Compound	Symmetry	Method	Result	lab value
NaZnCrF6	P-31c, trigonal	r²SCAN+U shifted to the HSE06 gap	long-wavelength index of refraction 1.47; high-frequency dielectric constant ε∞ 2.15; index of refraction n for 589 nm light 1.48; long-wavelength birefringence 0.034; refractive-index anisotropy at 589 nm 0.036; Vd 74	-
Mg3As2	P42/nmc, tetragonal	DFT (r2SCAN)	energy above hull (E_hull) 18 meV/atom; cohesive energy (E_coh) 2.95 eV per atom; D_calc 3.12 g/cm³	Mg3As2 (phase not stated): density = 3.15 g/cm³ (298 K)